Simulation summary

Compound, Case, Theory, Remark, Result
B-doped silica glass with B/Si = 4/15 (simulated as Si₃₀B₈O₇₂), "reaction Si-O + HF → Si-F + H-O of one molecule with one Si-O bond, for one 1.63 Å Si–O bond chosen for its low-energy transition state, attacked Si coordinated by 4 O, leaving O by 2 Si, Si–O–Si angle 133°", rev-vdW-DF2 on r²SCAN+rVV10 geometries, not checked against measurements; the glass is a bond-switching model, energy of the molecule beside the bond before it reacts (relative to the free gas and the empty glass) -0.47 eV
gaseous SiClBrI⁻, "singlet, anion of: bromochloroiodosilyl radical", ωB97X-D3(BJ), -, Hirshfeld charge on the Si atom -0.04 e; Hirshfeld charge on the Cl atom -0.29 e; Hirshfeld charge on the Br atom -0.32 e; Hirshfeld charge on the I atom -0.35 e
non-crystalline HfO₂ carrying 6.7 OH per nm² of surface, "C atom (bonded to O and 2 C; one of 2 alike) of intact adsorbed acetylacetone (enol), surface coverage 0.84 nm⁻²", r²SCAN on r²SCAN+rVV10 geometries, "one small patch, and a learned potential made the glass; less sure, as electrons probably drifted into a level that the hole pulls down", "Bader charge of C (with the core hole, counting its charge) -0.28 e; adsorbate's gain of Bader electrons with the core hole (which overstates the charge transfer) 0.23"
non-crystalline SiO₂ with 4.1 surface OH groups per square nanometer, "reaction O-[C4H12NSi]* + Hf(NO3)4 → O-Hf(NO3)3* + [C4H12NSi]NO3 at a full inhibitor layer of bis(dimethylamino)dimethylsilane (bound by SiMe2(NMe2)2 + H* → SiC4H12N* + C2H7N; 2.1 per nm²), 1.45 nm² supercell", r²SCAN+rVV10, one patch of a glass that a learned potential made; the slab has a lower form, reacting Si-O distance at the transition state (shorter of two) 2.09 Å; reacting Si-O distance at the transition state (longer of two) 2.12 Å; reacting Hf-O distance at the transition state (shortest of 3) 2.26 Å; reacting Hf-O distance at the transition state (longest of 3) 2.30 Å